Simulation summary

PBEsol run on ordered Hf0.75Ti0.25As(11-20) (P3m1), 5.6 Å thick film finished: WF = 4.18 eV
PBEsol run on HfGaAl(100) (P4/nmm), 7.7 Å thick film finished: WF = 4.24 eV
HISS run on Ti3Cu4Ge2 (P-62m), (10-10) surface, 10.6 Å film finished: WF = 3.63 eV
LDA run on Sn2Si7C(11-20) (R3m), 3.8 Å thick film finished: WF = 4.75 eV
PBEsol run on Pt4NiCu5, (100)-cut slab, about 13 Å thick, orientation given in the ordered crystal's axes, with cobalt in place of the outermost copper finished: WF = 4.93 eV
PBEsol run on InGa2Sn(100) (P4/nmm), 7.4 Å thick film finished: WF = 4.03 eV
LDA run on CaIn2Ir4Ge4, (001)-cut slab, about 13 Å thick, orientation given in the ordered crystal's axes, with silicon in place of the outermost germanium finished: WF = 4.91 eV
HSE06 run on La2Pd6B(0001) (P-3m1), 15.9 Å thick film finished: WF = 3.80 eV
GAM run on Pd2Ag7(10-10) (P-31m), 17.0 Å thick film finished: WF = 4.08 eV
r2SCAN run on Ba3MgAg2(110) (P4/mmm), 5.7 Å thick film finished: WF = 2.21 eV
vdW-DF-cx run on WRh, (110)-cut slab, parent-cubic {100} orientation, thickness of about 8 Å, with replacement of the outermost rhodium by iridium finished: WF = 5.05 eV
r2SCAN run on Ca2Ni2Ge, (100)-cut slab, about 9 Å thick, orientation given in the ordered crystal's axes, with barium in place of the outermost calcium finished: WF = 1.96 eV